rev-vdW-DF2//r2SCAN+rVV10 run on fluorine-terminated m-HfO2(-111) with a F surface density of 18.3 nm⁻², reaction Hf* + 4 F* + 4 Ga(NMe2)3(g) → Hf vacancy + Hf(NMe2)4(g) + 4 GaF(NMe2)2(g) at a top Hf atom (originally bonded to 6 F; already out on the surface, 6.3 Å from its lattice site), 1.31 nm² cell of a rebuilt version of the surface (remark: r2SCAN+rVV10 missed its lab check on which materials etch; the surface has many rebuilt forms, and lower ones may exist; the surface is metastable, as it has a lower form) finished: total reaction energy per atom removed = 3.81 eV
r2SCAN+rVV10 run on HfF4(-111) surface, reaction Hf* + 4 F* + 3 H(Me2amd)(g) → Hf vacancy + HfF(Me2amd)3(g) + 3 HF(g) (Me2amd = N,N'-dimethylacetamidinate) at a top Hf atom (originally bonded to 6 F), 1.78 nm² slab cell (remark: this method missed its lab check on which materials etch) finished: total reaction energy per atom removed = 4.20 eV
ωB97M-V//r2SCAN+rVV10 run on amorphous ZrF4 (a-ZrF4), reaction Zr* + 4 F* + 3 Zn(C2H5)2(g) → Zr vacancy + ZrF(C2H5)3(g) + 3 ZnF(C2H5)(g) at a top Zr atom (originally bonded to 6 F), 1.39 nm² slab cell (remark: r2SCAN+rVV10 missed its lab check on which materials etch; one site of one small amorphous model) finished: total reaction energy per atom removed = 6.71 eV